Simulation summary

At the r2SCAN level, F on O's site in amorphous Ga-Zn oxide (Ga:Zn = 5:1) (charge +1, as a fluoride ion, with F bonded to Ga at 1.93 Å, Ga at 2.12 Å, Zn at 2.18 Å) (remark: a learned potential made the glass) shows an ω_max of the defect (harmonic, host fixed) of 430 cm^-1 and a Bader charge on that F atom of -0.80 e.